DFT results

Compound & Space group & Case & Theory & Remark & Result & measured \\
\hline
tetragonal ordered Sn$_{0.2}$Si$_{0.8}$C & I$\bar{4}$m2 & neutral Si$_{\mathrm{C}}$ defect (site 1 of 3), 50-atom cell & DFT-PBE & - & mean outward NN displacement Δr around the defect 0.264 Å; greatest distance moved by any host atom 0.264 Å & - \\
tetragonal YNi$_2$B$_2$C & I4/mmm & - & DFT-PBEsol & - & volume 10.6 Å³/atom & - \\
O3-type NaCrS$_2$ & - & neutral V$_{\mathrm{Cr}}$ defect, 28-atom cell & DFT-PBEsol & - & cell spin magnetic moment 15 μ_B; largest local spin magnetic moment μ$_{spin}$ 2.445 μ_B & - \\
beta-NaS (11$\bar{2}$0) surface & P6$_3$/mmc & 4.5 Å film & DFT (LDA) & - & CBM depth below vacuum 2.09 eV & - \\
trigonal SrInAl$_2$Sb & P3m1 & Sn$_{\mathrm{In}}$ defect, 25% Sn & DFT-PBEsol & - & lattice constant a 4.569 Å; cell length c 7.662 Å; average distance from the impurity site to the 4 nearest atoms 2.744 Å; atomic volume change ΔΩ/Ω$_0$ 0.149 % & - \\
tetragonal MgHg$_2$ (001) surface & I4/mmm & 8.8 Å film & DFT-PBE & doubtful: it includes the strain energy of another functional's geometry & E$_{surf}$ 0.43 J/m^2 & - \\
trigonal Cd$_5$HgS$_5$Se & P31m & - & DFT (r2SCAN) & - & computed largest gap near E$_F$ 1.183 eV; computed E$_{LUMO}$ − E$_{HOMO}$ 1.183 eV & - \\
TaNbCN & R3m & - & DFT (r2SCAN) & - & lattice constant a 3.148 Å; cell length c 15.47 Å & - \\
monoclinic HfSnSe$_4$ & P2/m & As$_{\mathrm{Se}}$ defect (next to 2 Hf and 1 Sn), 1 in 16 & PBE+D3(BJ) & - & DOS within ~0.4 eV of E$_F$ 0.199 states/eV per atom & - \\
orthorhombic CaIrO$_3$ & Cmcm & N$_{\mathrm{O}}$ defect (5-fold site), 1 in 18 & DFT (r2SCAN) & - & energy of substitution 2.99 eV & - \\
pyrite-type NiS$_2$ (001) surface & Pa$\bar{3}$ & 11.0 Å film & DFT (r2SCAN) & - & DOS within ~0.2 eV of E$_F$ 0.666 states/eV per atom & - \\
tetragonal ordered LiAl$_{0.5}$Ga$_{0.5}$Te$_2$ & I$\bar{4}$ & - & DFT (LDA) & - & m$_h$* (harmonic average over directions) 0.371 m₀ & - \\
monoclinic TiSnSe$_4$ & P2$_1$/m & ultrathin sheet, 2 layers & PBE+D3(BJ) & - & CBM depth below vacuum 5.37 eV & - \\
cubic Ca$_4$SiI$_4$ & P$\bar{4}$3m & - & DFT (LDA) & - & heat of formation -1.14 eV per atom & - \\
trigonal Ta$_2$NbC$_3$ (10$\bar{1}$0) surface & P$\bar{3}$m1 & 8.2 Å film & DFT-PBEsol & - & DOS within ~0.2 eV of E$_F$ 0.370 states/eV per atom & - \\
YIn3N4 & Cmmm & - & PW91 & - & heat of formation -0.44 eV per atom & - \\
Ba2LaNbO6 & C2/m & (010) surface, 9.2 Å film & DFT-PBE & - & computed bandgap energy 2.10 eV & - \\
trigonal TiS$_2$ & P$\bar{3}$m1 & ultrathin sheet, 2 layers & PBE+D3(BJ) & - & cleavage energy 0.56 J/m^2 & - \\
monoclinic SnSi$_7$Ge$_3$C$_5$ & Cm & - & DFT (LDA) & - & DOS within ~0.4 eV of E$_F$ 0.141 states/eV per atom; arithmetic mean of the Voigt and Reuss shear moduli 79.63 GPa; polycrystalline Young's modulus (Hill) 199.0 GPa; ω$_{max}$(Γ) of the simulation cell 726.9 cm^-1; ν$_H$ 0.249; speed of sound (longitudinal, polycrystalline) 7.367 km/s & - \\
Mg8As4BrCl3 & R-3m & - & DFT-PBE & - & volume 22.4 Å³/atom & - \\
trigonal ordered Mg$_{0.5}$Zn$_{0.5}$O (11$\bar{2}$0) surface & P3m1 & 9.8 Å film & HSE06@PBE & - & computed bandgap energy 3.86 eV & Mg0.5Zn0.5O (alloy): band gap = 4.5 eV (film) \\
scheelite LaNbO$_4$ & - & Ba$_{\mathrm{La}}$ defect, 1 in 4 & DFT-PBE & - & lattice constant a 5.504 Å; cell length c 11.90 Å; average distance from the impurity site to the 8 nearest atoms 2.700 Å; atomic volume change ΔΩ/Ω$_0$ 3.924 % & - \\
orthorhombic Mg$_2$Cu$_2$SnSb (100) surface & Pmn2$_1$ & 8.7 Å film & r2SCAN+D3(BJ) & - & E$_{vac}$ − E$_F$ 4.32 eV & - \\
trigonal SnSi$_5$C$_6$ & P3m1 & neutral V$_{\mathrm{C}}$ defect (site 6 of 6), 36-atom cell & DFT-PBE & - & mean outward NN displacement Δr around the defect -0.025 Å; greatest distance moved by any host atom 0.179 Å & - \\
monoclinic ordered Mg$_{0.5}$Cd$_{0.25}$Zn$_{0.25}$O & Cm & neutral V$_{\mathrm{Zn}}$ defect, 32-atom cell & DFT (r2SCAN) & - & computed largest gap near E$_F$ 1.505 eV; computed E$_{LUMO}$ − E$_{HOMO}$ 0.000 eV & - \\
FeSe & P4/nmm & Sb substituting for Se, 6.25% Sb & DFT-PBE & doubtful & DOS within ~0.4 eV of E$_F$ 0.864 states/eV per atom & - \\
orthorhombic KI & Immm & under -2.25% of biaxial strain in the (110) plane & DFT-PBEsol & - & lattice constant a 4.849 Å; cell length b 5.026 Å; cell length c 6.857 Å & - \\
CuAu-ordered GaAlAs2 & P-4m2 & - & PW91 & - & computed bandgap energy 0.84 eV & - \\
Si$_2$N$_2$O & - & slab model of the (110) surface, about 14 Å thick, with Sb for the outermost N & revPBE+D3 & - & ionisation energy 4.87 eV & - \\
Na2LiRh3O6 & C2/m & (010) surface, 9.4 Å film & DFT-PBE & - & E$_{vac}$ − E$_F$ 3.58 eV & - \\
orthorhombic ordered Zr$_{0.5}$Ti$_{0.5}$PCl & Pmm2 & ultrathin sheet, 2 layers & DFT (LDA) & - & DOS within ~0.2 eV of E$_F$ 0.164 states/eV per atom & - \\
MnCoSb6 & C2/m & - & DFT-PBEsol & - & DOS within ~0.4 eV of E$_F$ 0.467 states/eV per atom; spin polarization near the Fermi level -72.08 %; largest local spin magnetic moment μ$_{spin}$ 2.066 μ_B & - \\